* NbSSe₃W (space group Pm, no. 6): PBE+D3(BJ) a 5.756 angstrom, b-axis lattice constant 3.321 angstrom, c lattice constant 12.44 angstrom, conventional-cell β 90.00 deg
* CrO₄Re (space group P4̄3m, no. 215), bismuth-for-chromium substitution, sublattice concentration 1/8: DFT (PBEsol) a 4.366 angstrom, ⟨d⟩ from the doped site to its 4 NNs 2.381 angstrom, relative change in mean atomic volume 3.269 %
* shandite-type Co₃S₂Sn₂, antimony-for-tin substitution (8-fold site), sublattice concentration 1/8: DFT (PBEsol) a 5.296 angstrom, c lattice constant 12.95 angstrom, ⟨d⟩ from the doped site to its 8 NNs 2.686 angstrom, relative change in mean atomic volume 0.004 %
* rubidium bromide (RbBr) (space group P4/mmm, no. 123), selenium-for-bromine substitution, biaxial ε∥ = +1% on (001), 25% Se: DFT-LDA a 4.007 angstrom, c lattice constant 3.930 angstrom, ⟨d⟩ from the doped site to its 8 NNs 3.448 angstrom, relative change in mean atomic volume -0.616 %
* InN₅Sc₄ (space group I4/m, no. 87): DFT (PBE) a 7.215 angstrom, c lattice constant 4.549 angstrom, ρ 5.114 g/cc, nearest-neighbor distance averaged over all atoms 2.215 angstrom, minimum interatomic distance 2.200 angstrom
* GeSi₅ (space group Imm2, no. 44), arsenic-for-silicon substitution (next to 4 Si), with 4% arsenic: DFT (PBEsol) a 3.880 angstrom, b-axis lattice constant 11.62 angstrom, c lattice constant 5.469 angstrom, ⟨d⟩ from the doped site to its 4 NNs 2.429 angstrom, relative change in mean atomic volume 0.024 %
* Pb₄SSe₃ (space group C2/m, no. 12): r2SCAN meta-GGA a 7.502 angstrom, b-axis lattice constant 4.333 angstrom, c lattice constant 14.37 angstrom, ρ 7.925 g/cc, nearest-neighbor distance averaged over all atoms 3.054 angstrom, average distance from S to its 6 nearest neighbors 3.008 angstrom
* Ge₄Si₃Sn₃ (space group Cm, no. 8): r2SCAN meta-GGA a 7.192 angstrom, b-axis lattice constant 4.152 angstrom, c lattice constant 17.18 angstrom
* lithium iodate (LiIO₃) (space group P3, no. 143): r2SCAN meta-GGA a 5.457 angstrom, c lattice constant 5.104 angstrom
* WMo2S3Se3 (space group Cm): PBE+D3(BJ) a 12.57 angstrom, b-axis lattice constant 3.218 angstrom, c lattice constant 9.713 angstrom, conventional-cell β 121.6 deg
* Ag₁₁Sb₄Zn (space group Fmm2, no. 42): DFT (PBEsol) a 9.180 angstrom, b-axis lattice constant 12.87 angstrom, c lattice constant 10.20 angstrom
* LiSbTe₂ (space group R3̄m, no. 166): DFT (PBEsol) a 4.274 angstrom, c lattice constant 20.76 angstrom, ρ 5.825 g/cc, nearest-neighbor distance averaged over all atoms 2.994 angstrom, minimum interatomic distance 2.973 angstrom
* AlGa₂LuO₆ (space group R3, no. 146), magnesium-for-aluminum substitution, sublattice concentration 1/4: DFT (PBEsol) a 5.112 angstrom, c lattice constant 13.71 angstrom, ⟨d⟩ from the doped site to its 6 NNs 2.060 angstrom, relative change in mean atomic volume 1.751 %
* LaIr2As2 (space group Cmme): DFT (PBE) a 6.123 angstrom, b-axis lattice constant 6.131 angstrom, c lattice constant 10.12 angstrom
* C₅Nb₃W₃ (space group Cm, no. 8), boron-for-carbon substitution (site 1 of 3), with 6.67% boron: DFT (PBE) a 5.413 angstrom, b-axis lattice constant 9.456 angstrom, c lattice constant 5.391 angstrom, ⟨d⟩ from the doped site to its 6 NNs 2.212 angstrom, relative change in mean atomic volume 0.412 %
* GaInPt (space group F4̄3m, no. 216), silver-for-indium substitution, sublattice concentration 1/8: DFT (PBEsol) a 6.154 angstrom, ⟨d⟩ from the doped site to its 4 NNs 2.692 angstrom, relative change in mean atomic volume -0.612 %